Relaxed structures from a DFT study of the reaction MoF6* + H* → MoF5* + HF* on Si-terminated Mo3Si(110) precovered with 14.8 H per nm²

They can include metastable forms and reference structures, such as a clean host or a free molecule. Learned potentials proposed many of the starting structures, and made any amorphous part.

A slab (H20Mo48Si24), relaxed in rev-vdW-DF2 with the first 32 atoms held:
92
Lattice="11.9807 0 0 -3.9936 11.2955 0 0 0 25" pbc="T T F"
Si 5.99 0 6
Si 9.984 1.412 6
Si 1.997 2.824 6
Si 5.99 4.236 6
Si -1.997 5.648 6
Si 1.997 7.06 6
Si 5.99 8.472 6
Si -1.997 9.884 6
Mo 0.499 0.706 6.865
Mo 3.494 0.706 6.865
Mo -0.499 3.53 6.865
Mo 8.486 3.53 6.865
Mo 4.493 6.354 6.865
Mo 7.488 6.354 6.865
Mo 0.499 9.178 6.865
Mo 3.494 9.178 6.865
Mo 7.987 0.706 7.729
Mo 5.99 2.118 7.729
Mo 3.994 3.53 7.729
Mo 1.997 4.942 7.729
Mo 0 6.354 7.729
Mo -1.997 7.766 7.729
Mo 7.987 9.178 7.729
Mo 5.99 10.589 7.729
Mo 1.498 2.118 8.594
Mo 10.483 2.118 8.594
Mo 6.489 4.942 8.594
Mo 9.485 4.942 8.594
Mo 2.496 7.766 8.594
Mo 5.491 7.766 8.594
Mo -1.498 10.589 8.594
Mo 1.498 10.589 8.594
Si 3.987 1.407 9.414
Si 7.986 2.822 9.448
Si -0.002 4.229 9.406
Si 3.993 5.652 9.426
Si 7.996 7.068 9.405
Si 0.002 8.461 9.438
Si 3.986 9.878 9.408
Si -3.985 11.284 9.454
Mo 9.473 0.616 10.292
Mo 6.543 0.763 10.332
Mo 5.413 3.479 10.293
Mo 2.534 3.612 10.341
Mo 1.471 6.287 10.303
Mo -1.457 6.392 10.316
Mo 6.528 9.225 10.317
Mo -2.512 9.144 10.379
Mo 2.03 0.735 11.118
Mo 0.017 2.123 11.105
Mo 7.979 4.955 11.142
Mo 6 6.352 11.142
Mo 4.011 7.773 11.12
Mo 0.023 10.603 11.122
Mo 9.977 3.53 11.156
Mo 1.996 9.171 11.153
Mo 4.491 2.063 12.046
Mo 7.499 2.18 12.106
Mo 0.369 4.769 12.092
Mo 8.378 7.62 12.061
Mo -0.415 7.85 12.14
Mo 4.357 10.432 12.109
Mo 7.535 10.709 12.185
Mo 3.55 5.047 12.281
H 3.322 0.483 12.507
H 0.728 0.892 12.509
H 8.614 3.761 12.489
H 4.692 6.611 12.519
H 0.561 9.468 12.546
H -0.69 3.215 12.567
H 3.33 8.845 12.571
Si 9.777 1.252 12.68
Si 5.917 4.142 12.711
Si 1.791 6.888 12.707
Si 6.09 0.09 12.882
Si 2.041 3.009 12.855
Si -1.926 5.771 12.86
Si 6.069 8.584 12.859
Si -2.252 9.59 13.002
H 10.915 0.466 13.609
H 2.921 6.17 13.687
H 8.798 8.171 13.709
H 3.294 4.343 13.839
H 0.446 4.827 13.817
H 8.04 10.39 13.809
H 4.451 10.476 13.833
H -0.613 7.833 13.857
H 1.951 2.373 14.21
H 1.583 11.007 14.245
H 9.731 5.425 14.284
H 5.817 8.134 14.27
H -1.705 10.092 14.296
